Computed values

Within r²SCAN, Sc8C3NS3 [R-3m] is found to have an absorption cross section per unit volume of a small sphere in water from 400 to 700 nm of 12 μm²/μm³ and an absorption cross section per unit volume of a small sphere in water from 700 to 1350 nm of 7.6 μm²/μm³.